[DFT (r2SCAN)] beta-MoSi₂ in P6₂22, hexagonal: lattice parameter a = 4.584 angstrom, unit-cell parameter c = 6.578 angstrom; vs measured: a = 4.642, c = 6.529 Å (hexagonal C40, metastable phase)